Calculated properties

crystal	symmetry	system	experimental value	theory	remark	result
PbSnS2	P21/m	sheet, 1 layer	-	LDA	doubtful	m_e* 0.21 m_e
(110)-oriented CsCl-type VMn surface	-	d_slab = 8.0 Å	-	PBE	doubtful	computed energy gap 0.0 eV
Li3AgBe4P4	I4mm	neutral P-site vacancy (VP) (site 2 of 3), 24 atoms per supercell	-	RPBE	doubtful	M_tot per cell 0.216 μB; largest on-site spin moment 0.017 μB
(001)-oriented Pd3Ni surface	C2/c	d_slab = 4.4 Å	-	PBEsol	-	density of states within about 0.2 eV of the Fermi energy 1.638 states/eV per atom; spin polarization near the Fermi level -71.20 %; largest on-site spin moment 1.061 μB
Mo2SSeTe2	P3m1	In substitutional on Mo (InMo) (next to 3 S and 3 Te), substituted fraction x = 1/8	-	MACE-MPA-0 (machine-learned potential)	doubtful: it includes the strain energy of another functional's geometry	substitution energy 2.7 eV
sinoite (Si2N2O)	-	(110) surface, d_slab = 18.8 Å	-	MACE-MPA-0 (machine-learned potential)	-	E_surf 1.8 J/m²
In3TeSeS	Cm	sheet, 2 layers	-	PBE+D3(BJ)	-	cleaving energy 0.3 J/m²
(11-20)-oriented HfZrVN3 surface	P3m1	d_slab = 7.9 Å	-	PBE	doubtful	E_surf 2.3 J/m²
(010)-oriented FeB-type TiSi surface	Pnma	d_slab = 5.4 Å	-	LDA	-	mean nearest-neighbour distance 2.417 Å; slab thickness d between the centres of the outermost atoms 3.830 Å; min. internuclear distance 2.350 Å
(111)-oriented alpha′-Ag3In surface	Pm-3m	d_slab = 9.6 Å	-	PBEsol	-	work function Φ 4.6 eV
(110)-oriented anatase TiO2 surface	I41/amd	d_slab = 6.7 Å	bulk TiO2 (anatase, I41/amd): smallest direct gap 3.5 eV	HSE06	-	computed minimum vertical band gap 3.623 eV
CsMn2P2	I4/mmm	(101) surface, 10.9 Å film	-	revPBE	-	computed energy gap 0.0 eV